First-principles data

We ran r2SCAN+D3(BJ)-ATM on Ta substituting for Zn in zinc-blende ZnS (F-43m) (1 in 27) (remark: doubtful: the moment doesn't fit the electron count, so bands are partly filled on this k-mesh) and found that its net spin moment of the cell is 2.75 μB and its largest spin moment on one atom is 1.300 μB.

We ran PBEsol on monoclinic Pt2MgSi2 (C2/m, No. 12) and found that its formation energy is -0.73 eV/atom.